Simulation summary

adsorbate-free hexagonal La2O3(0001), surface O atom (bonded to N of the adsorbate; 2.7 Å above the adsorbate-free surface's top heavy atom) beside reacted NF3 (split into NO (with O from the slab, on La and O) and 3 × F (on La)), coverage 0.83 per nm²
functional: r2SCAN+rVV10
remark: other products may be lower
O–N(ads) bond length: 1.18 angstrom